1. ScSi3 (scandium silicide) in I4/mmm, tetragonal: r²SCAN V/N 18.0 Å3/atom